Calculated properties

Within HSE06 hybrid DFT, Ca6HfO8 (Fm-3m) is found to have a calculated band gap of 5.85 eV. Within HSE06 hybrid DFT, Ba3Lu4O9 (R3) is found to have an electronic permittivity of 3.76, a lowest optical vibration at Γ of 32 cm⁻¹, a highest vibration at Γ, with the longitudinal shift of 678 cm⁻¹ and a mean frequency of the polar vibrations of 48 cm⁻¹. Within HSE06 hybrid DFT, CuSiAsS (R3m) is found to have a calculated least direct gap of 1.22 eV, a density of 4.28 g/cm³ and an energy above competing phases of -29 meV/atom. Within r2SCAN meta-GGA, a (01-15)-oriented Ir3Au2 surface (R-3m) is found to have a work function of 5.44 eV. CuGaSiSe4 (I-4) (temperature: 300, mass of: Cu, mass: 200.0) was studied in Boltzmann equation in r²SCAN, with Cu's mass set to 200, where its mean lattice thermal conductivity at 300 K by the Boltzmann equation in r2SCAN, with one element's mass changed equals 3.93 W/(m K), its lattice thermal conductivity in its best direction at 300 K by the Boltzmann equation in r2SCAN, with one element's mass changed equals 4.38 W/(m K), its lattice thermal conductivity in its worst direction at 300 K by the Boltzmann equation in r2SCAN, with one element's mass changed equals 3.71 W/(m K), its ratio of the best direction's lattice thermal conductivity to the worst's at 300 K by the Boltzmann equation in r2SCAN, with one element's mass changed equals 1.18, its mean lattice thermal conductivity with one isotope of each element at 300 K by the Boltzmann equation in r2SCAN, with one element's mass changed equals 3.97 W/(m K) and its mean width of the phonons, as a share of their frequency, at 300 K by the Boltzmann equation in r2SCAN, with one element's mass changed equals 1.88 %. Within HSE06 hybrid DFT, Ba2CaTeO6 (Fm-3m) is found to have a calculated least direct gap of 5.35 eV, a calculated band gap with spin-orbit coupling of 5.35 eV, a density of 6.03 g/cm³ and an energy above competing phases of -76 meV/atom. Experimentally, it has a density of 6.04 g/cm³ (perovskite-type, X-ray density). Within r2SCAN meta-GGA, SrZnPF (P4/nmm) is found to have a shear modulus of 38 GPa and a Young's modulus of 96 GPa. melilite-type Ca2ZnGe2O7 was studied in HSE06 hybrid DFT, where its calculated least direct gap equals 4.96 eV, its calculated band gap with spin-orbit coupling equals 4.95 eV, its density equals 4.05 g/cm³ and its energy above competing phases equals 32 meV/atom.